B substituting for Si at the Σ3 (111)[1-10] symmetric tilt grain boundary in diamond-cubic Si, in charge state 0, with 1.16 nm² of boundary area per solute atom by DD-PBE0 (remark: not checked against measurements; a carrier is delocalized, so it depends on the cell's size; its electronic state is unsure) -> solute segregation energy to the lowest-energy site from a substitutional site in bulk Si (negative if bound) 0.00 eV